Calculated properties

monoclinic As2Se3 (space group P21/c), Sb on Se's site, on the 4e site with 2 As neighbours at a mean 2.45 Å
functional: DD-RSH-CAM
d$_{min}$(Sb–Se), q = +3: 2.66 Å
off-centre displacement of the Sb atom at charge +3: 1.89 Å
d$_{min}$(Sb–As), q = +1: 2.73 Å
off-centre displacement of the Sb atom at charge +1: 0.58 Å
d$_{min}$(Sb–As), q = 0: 2.68 Å
off-centre displacement of the Sb atom at charge 0: 0.28 Å

α-GeSe, Sb-for-Ge substitution
functional: DD-RSH-CAM
d$_{min}$(Sb–Se), q = +1: 2.61 Å
off-centre displacement of the Sb atom at charge +1: 0.04 Å
d$_{min}$(Sb–Se), q = -1: 2.62 Å
off-centre displacement of the Sb atom at charge -1: 0.92 Å